Simulation summary

transition-state theory on r2SCAN+rVV10 run on SiOCH model surface of methylated a-SiO2 (2.8 Si-CH3/nm², 1.4 OH/nm²), reaction [C5H15N2Si]* + Ru(tmm)(CO)3 → [C5H15N2Si]Ru(tmm)(CO)2* + CO (Ru(tmm)(CO)3 = tricarbonyl(trimethylenemethane)ruthenium) at a full inhibitor layer of tris(dimethylamino)(methyl)silane (bound by SiMe(NMe2)3 + H* → SiC5H15N2* + C2H7N; 0.7 per nm²), surface cell area 1.45 nm², p = 10 Pa (remark: not checked against measurements; an unconfirmed saddle; one patch of a glass that a learned potential made; the slab may have a lower form; with estimated vibrations) finished: log10 of the site-normalized net reaction rate in s⁻¹ at 150 °C, with competing channels neglected = -18.7, log10 of the site-normalized net reaction rate in s⁻¹ at 250 °C, with competing channels neglected = -15.2, log10 of the site-normalized net reaction rate in s⁻¹ at 350 °C, with competing channels neglected = -12.9